Calculated properties

We ran DFT-r2SCAN on F6 Lu1 Rb3 in No. 14 and found that its formation energy per atom is -3.55 eV/atom.

When Ge1 Ni2 Si1 Ti2 in No. 115 is calculated with DFT-r2SCAN, the crystal density is 6.00 g/cm³, the decomposition energy ΔE_d (compound minus competing phases) is 23 meV per atom and the E_coh is 5.32 eV/atom.